Computed values

When an adatom of Mg on free-standing monolayer 2H-WSe2 is calculated with rev-vdW-DF2 (remark: not checked against measurements), the formation energy of the neutral defect relative to hcp Mg is 1.11 eV.
We ran r²SCAN+rVV10 on P substituting for S beside an empty S site in the other S sublayer of an unsupported 2H-WS$_2$ monolayer (remark: a lower bound, as the guest's own compounds aren't counted; not checked against measurements) and found that its formation energy of the neutral defect under W-rich conditions, with P from black P is 2.57 eV and its formation energy of the neutral defect under S-rich conditions, with P from black P is 5.12 eV.
We ran r²SCAN+rVV10 on Os-for-Mo substitution in a freestanding 2H-phase MoTe$_2$ monolayer (remark: a lower bound, as the guest's own compounds aren't counted; not checked against measurements) and found that its E$_f$(q = 0), Mo-rich, μ_Os = μ(hcp Os) is 1.93 eV and its E$_f$(q = 0), Te-rich, μ_Os = μ(hcp Os) is 1.26 eV.
When fluorine-for-sulfur substitution paired with a neighbouring sulfur vacancy within the same sulfur sublayer of free-standing 1L 2H-MoS$_2$ is calculated with r²SCAN+rVV10 (remark: not checked against measurements), the charge-neutral formation energy with respect to F$_2$ gas and α-sulfur is 2.00 eV.
When a vacancy of S in free-standing monolayer SnS (puckered) is calculated with rev-vdW-DF2 (remark: not checked against measurements), the neutral-defect formation energy with μ_S from α-S is 2.02 eV, the E$_f$ (q = 0, Sn-rich) is 1.19 eV and the E$_f$ (q = 0, S-rich) is 2.02 eV.
We ran rev-vdW-DF2 on Sb_Sn point defect in unsupported puckered 2D SnSe (remark: a lower bound, as the guest's own compounds aren't counted; not checked against measurements) and found that its E$_{form}$ (neutral, Sn-rich, solid Sb reservoir) is 1.32 eV and its E$_{form}$ (neutral, Se-rich, solid Sb reservoir) is 0.63 eV.
We ran rev-vdW-DF2 on substitutional Ni on the Pt site in freestanding 1T-PtSe$_2$ monolayer (remark: a lower bound, as the guest's own compounds aren't counted; not checked against measurements) and found that its energy of formation when neutral, platinum-rich, taking nickel from its fcc crystal is 0.49 eV and its energy of formation when neutral, selenium-rich, taking nickel from its fcc crystal is -0.38 eV.
When substitutional Ga on the Te site in freestanding GaTe monolayer is calculated with hybrid DFT (HSE06) (remark: not checked against measurements), the formation energy of the neutral defect relative to solid Ga and solid Te is 2.47 eV, the E$_f$ (q = 0, Ga-rich) is 1.54 eV and the E$_f$ (q = 0, Te-rich) is 3.40 eV.
When substitutional Sb on the Ga site in freestanding GaSe monolayer is calculated with hybrid DFT (HSE06) (remark: a lower bound, as the guest's own compounds aren't counted; not checked against measurements), the E$_{form}$ (neutral, Ga-rich, solid Sb reservoir) is 2.54 eV and the E$_{form}$ (neutral, Se-rich, solid Sb reservoir) is 1.12 eV.
When F substituting for N in free-standing single-layer h-BN is calculated with r²SCAN+rVV10 (remark: depends on the cell's size; not checked against measurements), the formation energy when neutral (from F2 gas and N2 gas) is 2.13 eV.
When isolated fluorine adatom on an unsupported phosphorene monolayer is calculated with rev-vdW-DF2 (remark: not checked against measurements), the neutral-state formation energy with gaseous F$_2$ as the reference phase is -2.09 eV.
We ran r²SCAN+rVV10 on substitutional I on the Se site in freestanding InSe monolayer (remark: depends on the cell's size; a lower bound, as the guest's own compounds aren't counted; not checked against measurements) and found that its E$_{form}$ (neutral, In-rich, solid I reservoir) is 0.45 eV and its E$_{form}$ (neutral, Se-rich, solid I reservoir) is 1.65 eV.